Computed values

According to r²SCAN, ordered CsSrP₀.₅As₀.₅ in P4mm, no. 99 has a directional harmonic mean hole mass ⟨1/mh*⟩⁻¹ of 1.012 m_0.

At the GGA-PBEsol level, WTeO₆ in Cmmm, no. 65 ((100)-plane biaxial strain: +1.6%, cell clamped out of plane) (remark: doubtful) shows a directional harmonic mean hole mass ⟨1/mh*⟩⁻¹ of 1.697 m_0.

According to AM05, CsCdInCl₆ in P312, no. 149 (remark: doubtful) has a directional harmonic mean hole mass ⟨1/mh*⟩⁻¹ of 7.499 m_0.

According to r²SCAN, Rb2GeClBr5 in I4mm (on the lattice of Cs2GeClBr5) (remark: doubtful) has a directional harmonic mean hole mass ⟨1/mh*⟩⁻¹ of 1.325 m_0.

At the GGA-PBEsol level, Sc₃Ag₃Te₂Se₄ in C2/m, no. 12 (remark: doubtful: the gap is so narrow that the bands may be inverted) shows a directional harmonic mean hole mass ⟨1/mh*⟩⁻¹ of 0.219 m_0.

At the mBJ level, CaSbAsO6 in P-31m (on the lattice of SrSbAsO6) (remark: doubtful) shows a directional harmonic mean hole mass ⟨1/mh*⟩⁻¹ of 6.346 m_0.

According to TM, BeZnHgSe3 in Cm has a directional harmonic mean hole mass ⟨1/mh*⟩⁻¹ of 0.280 m_0.

At the r²SCAN level, wurtzite-stannite MgCu₂SiS₄ ((001)-plane biaxial strain: +1%, cell clamped out of plane) shows a directional harmonic mean hole mass ⟨1/mh*⟩⁻¹ of 0.933 m_0.

According to HSE, Zn₂Sb₂O₇ in C2/m, no. 12 (+2.4% axial strain in the [001] direction) (remark: doubtful) has a directional harmonic mean hole mass ⟨1/mh*⟩⁻¹ of 2.945 m_0.

At the LAK level, WO3 in P-421m (-1.6% uniaxial strain along [001]) (remark: doubtful) shows a directional harmonic mean hole mass ⟨1/mh*⟩⁻¹ of 1.712 m_0.

According to GFN1-xTB (tight binding), B₇N₄P₃ in I-4m2, no. 119 (+3% axial strain in the [100] direction) has a directional harmonic mean hole mass ⟨1/mh*⟩⁻¹ of 0.528 m_0, a strain-induced change in total energy of 11.38 meV atom⁻¹ and a uniaxial stress σ (positive in tension) of 14.27 GPa.

According to r2SCAN+D3(BJ), C26H8F4N4S2 in P21/c has a directional harmonic mean hole mass ⟨1/mh*⟩⁻¹ of 3.061 m_0.

At the rVV10 level, GeH₃Cl in Cmc2₁, no. 36 ((001)-plane biaxial strain: +2%, cell clamped out of plane) (remark: doubtful) shows a directional harmonic mean hole mass ⟨1/mh*⟩⁻¹ of 1.385 m_0.

According to GGA-PBEsol, Ca₄TiN₄ in P-1, no. 2 (-1% axial strain in the [001] direction) has a directional harmonic mean hole mass ⟨1/mh*⟩⁻¹ of 1.387 m_0, a strain-induced change in total energy of 0.433 meV atom⁻¹ and a uniaxial stress σ (positive in tension) of -0.811 GPa.

According to SOGGA11, Mg3As2 in C2/m has a directional harmonic mean hole mass ⟨1/mh*⟩⁻¹ of 0.281 m_0.

At the r2SCAN+rVV10+SOC level, In2Te2ClBr in Cm shows a directional harmonic mean hole mass ⟨1/mh*⟩⁻¹ of 0.547 m_0.